Computed values

Calculations on Se substituting for S in NbSnS₂ (P6₃/mmc, No. 194) (1/16 substitution) with MACE-MPA-0 (machine-learned potential) yield a ΔE_sub of 0.47 eV.
Calculations on Pt substituting for Li (3-fold site) in Li₂HfWO₆ (R3, No. 146) (1/8 substitution) with DFT (PBE) yield a ΔE_sub of 6.99 eV.
Calculations on As substituting for Si in PdSi (P2₁3, No. 198) (1/16 substitution) with DFT (PBE) yield a ΔE_sub of 0.36 eV.
Calculations on Pb substituting for In in ZB InP (1/27 substitution) with SevenNet-l3i5 (machine-learned potential) yield a ΔE_sub of 0.96 eV.